First-principles data

Task: estimate the r²SCAN+rVV10 result for Mo single atom + V_Se(top) in free-standing GaSe monolayer (remark: not checked against measurements; the top is a crossing of two electronic states; leaving the opening costs more).
Answer: permeation barrier across the sheet, referenced to the lowest-energy site 4.12 eV

Q: What does PBE0-D3(BJ)//ωB97X-D3(BJ) give for the dissociation of an isolated TeHBr molecule into TeH and Br⁻ upon capture of a free electron (remark: not checked against measurements)?
A: The 0 K thermochemical threshold energy is -1.17 eV.